crystal; space group; theory; calculated direct band gap [eV]
Sr2LaF7; I4; r2SCAN; 7.32